{"formula": "triclinic MgMn₄O₄F₆", "sg": "P1, no. 1", "xc": "r²SCAN+U", "elastic stiffness constant C11 [GPa]": 172, "elastic stiffness constant C12 [GPa]": 74.5, "elastic stiffness constant C13 [GPa]": 63.3, "elastic stiffness constant C22 [GPa]": 111, "elastic stiffness constant C23 [GPa]": 70.2, "elastic stiffness constant C33 [GPa]": 193}
{"formula": "orthorhombic Sc₈MnGa₂", "sg": "Immm, no. 71", "xc": "r2SCAN", "Sc 3d electron count per atom (filled states)": 1.9, "occupied Sc 3d band center relative to the Fermi level [eV]": -1.09, "Mn 3d electron count per atom (filled states)": 5.5, "occupied Mn 3d band center relative to the Fermi level [eV]": -2.97, "Ga 4s electron count per atom (filled states)": 1.3, "occupied Ga 4s band center relative to the Fermi level [eV]": -6.49}
{"formula": "monoclinic C₇H₁₃IO₅", "sg": "C2, no. 5", "xc": "r²SCAN+rVV10", "mean Bader charge on carbon atoms [e]": 0.33, "mean Bader charge on hydrogen atoms [e]": 0.28, "mean Bader charge on oxygen atoms [e]": -1.20, "mean Bader charge on iodine atoms [e]": 0.09}
{"formula": "orthorhombic LaCo₅P₂", "sg": "Immm, no. 71", "xc": "r2SCAN", "J_s [T]": 0.27, "spin polarization P at the Fermi energy [%]": -16}
{"formula": "SrAuF4", "sg": "I4/mcm", "xc": "r2SCAN", "Sr-site V_zz [×10²¹ V/m²]": 4.10, "asymmetry parameter η of the Sr EFG tensor": 0.00, "magnitude of e²qQ/h at the Sr site [MHz]": 30.2, "highest Sr NQR frequency [MHz]": 5.04, "F-site V_zz [×10²¹ V/m²]": 11.4, "asymmetry parameter η of the F EFG tensor": 0.18}
{"formula": "monoclinic C₁₂H₁₀O₁₂Pb₃", "sg": "C2/c, no. 15", "xc": "r²SCAN+rVV10", "theoretical direct gap E_g^dir [eV]": 4.38, "theoretical band-gap energy (incl. SOC) [eV]": 4.04}
{"formula": "RbCa(CO3)F", "sg": "P-6m2", "xc": "r2SCAN", "electron DOS effective mass [m_e]": 0.57, "effective density of states at the conduction band edge at 300 K [cm^-3]": 1.1e+19, "CB1–CB2 separation [eV]": 1.59, "hole mass [m_e]": 1.7, "m*_DOS,h [m_e]": 4.5, "effective density of states in the valence band at 300 K [cm^-3]": 2.4e+20}
{"formula": "tetragonal Ca₂Cu₄ZnGe₃", "sg": "P4̄m2, no. 115", "xc": "r2SCAN", "imaginary part of the interband dielectric function at 0.5 eV": 86, "imaginary part of the interband dielectric function at 0.75 eV": 35, "imaginary part of the interband dielectric function at 1 eV": 26, "imaginary part of the interband dielectric function at 1.25 eV": 21, "imaginary part of the interband dielectric function at 1.5 eV": 16, "imaginary part of the interband dielectric function at 2 eV": 10}
{"formula": "Mg2Ag3Zn2", "sg": "C2/m", "xc": "r2SCAN", "width of the energy range where the principal components of Re ε differ in sign [eV]": 0.00, "average interband dielectric loss factor ε″ over the 800–2500 nm band": 33}
{"formula": "tetragonal MgInAlS₄", "sg": "I4̄, no. 82", "xc": "r²SCAN shifted to the HSE06 gap", "static refractive index n(0)": 2.13, "optical permittivity ε_opt": 4.56, "n(589 nm)": 2.22, "zero-frequency electronic birefringence Δn(0)": 0.001, "589 nm birefringence": 0.007, "constringence": 19}
{"formula": "cubic ZnIn₂Se₄", "sg": "Fd3̄m, no. 227", "xc": "r²SCAN+rVV10", "energy above the convex hull [meV per atom]": 27, "crystal binding energy relative to isolated atoms [eV atom⁻¹]": 3.25, "ρ [g/cc]": 5.90, "measured": "ZnIn2Se4 (defect chalcopyrite, I-4): density 5.44 g/cm³"}
{"formula": "UNiGe", "sg": "Pnma", "xc": "r2SCAN", "Ge 4s electron count per atom (filled states)": 1.2, "occupied Ge 4s band center relative to the Fermi level [eV]": -9.01, "Ge 4p electron count per atom (filled states)": 2.8, "occupied Ge 4p band center relative to the Fermi level [eV]": -3.01}
{"formula": "triclinic Fr₄PdSi₂O₇", "sg": "P1̄, no. 2", "xc": "r2SCAN", "ΔH_f [eV atom⁻¹]": -2.2}
{"formula": "cubic Rh₇Bi", "sg": "Fm3̄m, no. 225", "xc": "r2SCAN", "reflectance at a wavelength of 450 nm [%]": 63, "reflectance at a wavelength of 550 nm [%]": 75, "reflectance at a wavelength of 633 nm [%]": 73, "reflectance at a wavelength of 650 nm [%]": 73}
{"formula": "K3NiNp2O9", "sg": "P3m1", "xc": "r²SCAN+U", "energy above the convex hull [meV per atom]": 78, "ρ [g/cc]": 6.25}
{"formula": "SnGeVO6", "sg": "P42nm", "xc": "r²SCAN+U", "mean Sn Bader volume [Å³]": 9.6, "mean Ge Bader volume [Å³]": 6.2, "mean V Bader volume [Å³]": 6.9, "mean O Bader volume [Å³]": 11.8}
{"formula": "monoclinic La₂MnVO₆", "sg": "P2₁/c, no. 14", "xc": "HSE06", "theoretical energy band gap [eV]": 1.7}
{"formula": "Ca3Be2(HPO4)2(PO4)2·4H2O", "sg": "P-1", "xc": "HSE06", "theoretical direct gap E_g^dir [eV]": 7.34, "theoretical band-gap energy (incl. SOC) [eV]": 7.31}
{"formula": "orthorhombic ScAuGe", "sg": "Pnma, no. 62", "xc": "r2SCAN", "imaginary part of the interband dielectric function at 3 eV": 18, "imaginary part of the interband dielectric function at 5 eV": 8.9}
{"formula": "monoclinic BaBiGaO₄", "sg": "P2₁/m, no. 11", "xc": "r2SCAN", "ΔH_f [eV atom⁻¹]": -2.1}
{"formula": "tetragonal Ni₃CuBe₂", "sg": "P4/mmm, no. 123", "xc": "r2SCAN", "Cu-site V_zz [×10²¹ V/m²]": 0.36, "asymmetry parameter η of the Cu EFG tensor": 0.00, "magnitude of e²qQ/h at the Cu site [MHz]": 1.92, "highest Cu NQR frequency [MHz]": 0.959, "Be-site V_zz [×10²¹ V/m²]": 0.00}
{"formula": "trigonal Sb₃SeBr₇", "sg": "P3m1, no. 156", "xc": "HSE06", "theoretical direct gap E_g^dir [eV]": 2.56, "theoretical band-gap energy (incl. SOC) [eV]": 2.19, "theoretical E_g^dir (with SOC) [eV]": 2.42}
{"formula": "Sc2TeS", "sg": "R3m", "xc": "r2SCAN", "colour parameter L*": 67, "a* value": 6, "CIE b*": 8, "chroma (C*_ab)": 11}
{"formula": "orthorhombic Sr₃Al₂Si₂", "sg": "Immm, no. 71", "xc": "r2SCAN", "mean Bader charge on strontium atoms [e]": 1.33, "mean Bader charge on aluminum atoms [e]": 0.40, "mean Bader charge on silicon atoms [e]": -2.39}
{"formula": "hexagonal LuZn₃P₃", "sg": "P6₃/mmc, no. 194", "xc": "r2SCAN", "electron effective mass in the ab plane [m_e]": 0.28, "electron effective mass along the c axis [m_e]": 29}
{"formula": "tetragonal Ba₂Mg₂SnSi", "sg": "P4mm, no. 99", "case": "Sn-119 Moessbauer spectrometry", "xc": "r2SCAN", "δ(Sn) relative to CaSnO₃ or SnO₂ [mm/s]": 1.85, "quadrupole splitting ΔE_Q of Sn [mm/s]": -0.39, "Sn-site V_zz [×10²¹ V/m²]": 4.76, "asymmetry parameter η of the Sn EFG tensor": 0.00}
{"formula": "Ag3PbBr2F6", "sg": "C2/m", "xc": "r2SCAN", "Pb-site V_zz [×10²¹ V/m²]": 11.6, "asymmetry parameter η of the Pb EFG tensor": 0.41, "Br-site V_zz [×10²¹ V/m²]": 26.2, "asymmetry parameter η of the Br EFG tensor": 0.53, "magnitude of e²qQ/h at the Br site [MHz]": 196, "highest Br NQR frequency [MHz]": 102}
{"formula": "trigonal Ta₃NbGa₂C₂", "sg": "P3m1, no. 156", "xc": "r2SCAN", "theoretical energy band gap [eV]": 0.0}
{"formula": "ScZrF6", "sg": "Fm-3m", "xc": "r2SCAN", "theoretical energy band gap [eV]": 0.0}
{"formula": "monoclinic Ba₃Rh₂Zn₄", "sg": "C2/m, no. 12", "xc": "r2SCAN", "colour parameter L*": 79, "a* value": 0.00, "CIE b*": -1, "chroma (C*_ab)": 1}
{"formula": "tetragonal SrAg₉Zn₂", "sg": "I4₁/amd, no. 141", "xc": "r2SCAN", "colour parameter L*": 95, "a* value": 0.00, "CIE b*": 3, "chroma (C*_ab)": 3}
{"formula": "tetragonal Ba₃Sb₂O₇", "sg": "I4/mmm, no. 139", "xc": "r2SCAN", "Sb-site V_zz [×10²¹ V/m²]": -7.10, "asymmetry parameter η of the Sb EFG tensor": 0.00, "magnitude of e²qQ/h at the Sb site [MHz]": 93.3, "highest Sb NQR frequency [MHz]": 28.0}